r2SCAN gives Ta3VS6 (space group P6322) (remark: metallic, and in good metals electrons carry most of the heat) a bulk over shear modulus of 1.28, a longitudinal sound speed of 5.30 km/s, a transverse sound speed of 3.28 km/s, a mean sound speed of 3.61 km/s, a Debye temperature of 413 K and a minimum lattice thermal conductivity of 0.97 W/(m K).

r2SCAN predicts that Y3Pt (space group Cmcm) has a states at the Fermi level of 1.02 per eV per atom.

r2SCAN gives Sc2Co3Sn (space group P63/mmc) an electrons per atom (filled shells, Sn 5p) of 3.5 and a band centre from the Fermi level (filled shells, Sn 5p) of -3.47 eV.

r2SCAN gives MnRuRhZn (space group F-43m) a permittivity at 633 nm (ε1) of -3.7 and a permittivity at 633 nm (ε2) of 26.

r2SCAN+U gives MgIn6WO12 (space group P-1) a largest spin moment within a sphere of 0.95 μB.

r2SCAN+rVV10 gives CdBrCl (space group P3m1) a volume of 26.7 Å³/atom.

r2SCAN+rVV10 predicts that yttrium(III) nitrate (Y(NO3)3) (space group P21/c) has a mean Bader charge (Y) of 2.33 e, a mean Bader charge (N) of 0.90 e and a mean Bader charge (O) of -0.56 e.

r2SCAN gives Sc5HfRh4 (space group P4/mmm) a states at the Fermi level of 0.53 per eV per atom.